crystal & case & method & remark & result \\
\hline
hydroxylated hexagonal La2O3(0001), with 10.0 OH per nm² & N atom (in C12H29N3Ta; bonded to C and Ta; accepting an H bond from O) of the adsorbed product of the step O-H* + Ta(NtBu)(NEt2)3 → O-Ta(NtBu)(NEt2)2* + HNEt2, coverage 0.83 per nm² & r2SCAN+rVV10 & one of several forms of this termination; the surface is metastable, as it has a lower form; the product may have lower forms & bond length d(N-C) 1.43 Å; bond length d(N-Ta) 1.81 Å; r(H···A) as hydrogen-bond acceptor from O–H 2.25 Å; height above the topmost non-hydrogen atom of the adsorbate-free surface 2.5 Å \\
bare, unpassivated (100) TiN & N atom (in C9H24N3Zr; bonded to 2 C and Zr) of the adsorbed product of the step Zr(NEtMe)4 → Zr(NEtMe)3* + NEtMe*, areal coverage of 0.86 per square nanometer & r2SCAN+rVV10 & the product may have lower forms & bond length d(N-C) 1.45 Å; bond length d(N-Zr) 2.06 Å; height above the topmost non-hydrogen atom of the adsorbate-free surface 3.5 Å \\
am-Al$_{2}$O$_{3}$ with a surface OH concentration of 7.2 per nm² & N atom (bonded to 2 C and W; accepting an H bond from O) of intact adsorbed W(NtBu)2(NMe2)2, areal coverage of 0.45 per square nanometer & r2SCAN+rVV10 & one small patch, and a learned potential made the glass; the surface is metastable, as it has a lower form; at best metastable, as a reacted form is lower & bond length d(N-C) 1.46 Å; bond length d(N-W) 2.02 Å; r(H···A) as hydrogen-bond acceptor from O–H 2.13 Å; height above the topmost non-hydrogen atom of the adsorbate-free surface 0.7 Å \\
bare Ge(100), with buckled dimers (p(2×2)) & N atom (bonded to 2 C and Zr, and to Ge of the surface; one of 2 alike) of intact adsorbed ZrCp(NMe2)3, coverage 0.78 per nm² & r2SCAN+rVV10 & - & bond length d(N-C) 1.48 Å; bond length d(N-Zr) 2.29 Å; interatomic distance of the N-Ge bond (adsorbate to substrate) 2.12 Å; height above the topmost non-hydrogen atom of the adsorbate-free surface 1.4 Å \\